Within r2SCAN meta-GGA, O6Ra2SbTl (space group No. 225) is found to have an average Bader charge of Tl of 1.67 e, an average Bader charge of Ra of 1.63 e, an average Bader charge of Sb of 3.00 e and an average Bader charge of O of -1.32 e.

Within r2SCAN+rVV10, La3ZnAlSe7 (lanthanum zinc aluminum selenide) (space group No. 173) is found to have a formation enthalpy of -1.8 eV/atom.

Within r2SCAN meta-GGA, TiSnBi intermetallic (space group No. 70) is found to have an unscreened Drude plasma energy of 3.41 eV, a smallest principal Drude plasma energy ħω_p of 2.74 eV, a first (lowest) plasmon energy of 16.16 eV, an absorptance averaged over the solar spectrum in the opaque limit of 40 %, a daylight transmittance of a 10 nm film of 17 % and a hyperbolic bandwidth of 0.00 eV.

Within r2SCAN+rVV10, GaS3Sb (space group No. 14) is found to have a dNN(Ga–S) of 2.29 Å and a dNN(Sb–S) of 2.46 Å.

Within r2SCAN meta-GGA, SrAg7Al5 intermetallic (space group No. 44) is found to have a plasma frequency of 4.22 eV, a vF,rms of 6.58 ×10⁵ m/s, a ρλ of 19.6 ×10⁻¹⁶ Ω m², a min. plasma freq. of 3.58 eV, a highest plasma frequency ωp in any direction of 4.58 eV and a product of resistivity and electron mean free path along the most favourable axis of 16.9 ×10⁻¹⁶ Ω m².

Y3ScAu4 intermetallic (space group No. 123) was studied in r2SCAN meta-GGA, where its R at λ = 450 nm equals 30 %, its R at λ = 550 nm equals 37 %, its R at λ = 633 nm equals 49 % and its R at λ = 650 nm equals 53 %.

NaBi intermetallic (space group No. 123) was studied in r2SCAN+rVV10, where its real dielectric function ε1(633 nm) equals -11 and its optical dielectric constant (imaginary part, 633 nm) equals 1.2.

BaMgRhIn2 intermetallic (space group No. 123) was studied in r2SCAN meta-GGA, where its formation enthalpy equals -0.5 eV/atom.

Within r2SCAN meta-GGA, Y3CuAl5 intermetallic (space group No. 189) is found to have a theoretical bandgap of 0.0 eV.

Sc4TeS2 (space group Cmcm) was studied in r2SCAN meta-GGA, where its hyperbolic bandwidth equals 0.00 eV and its average interband dielectric loss factor ε″ over the 800–2500 nm band equals 35.

Within r2SCAN+rVV10, SrGeSe2 (space group Pmn21) is found to have an average electron effective mass of 0.48 m₀.

MgIr3B2 (magnesium iridium boride) (space group No. 191) was studied in r2SCAN meta-GGA, where its formation enthalpy equals -0.4 eV/atom.

MnGaAl intermetallic (space group No. 38) was studied in r2SCAN meta-GGA, where its dNN(Mn–Al) equals 2.52 Å and its dNN(Mn–Ga) equals 2.52 Å.

SrMgAu11 intermetallic (space group No. 12) was studied in r2SCAN meta-GGA, where its electronic density of states N(EF) with SO coupling equals 0.25 per eV per atom.

Within r2SCAN meta-GGA, ScHfZn3 intermetallic (space group No. 63) is found to have a mean Sc Bader volume of 11.9 Å^3, a mean Hf Bader volume of 17.6 Å^3 and a mean Zn Bader volume of 19.4 Å^3.

Mg2Pd3Zn3 intermetallic (space group No. 47) was studied in r2SCAN meta-GGA, where its lightness (L*) equals 86, its CIELAB a* equals 4, its b* value equals 22 and its C*ab equals 23.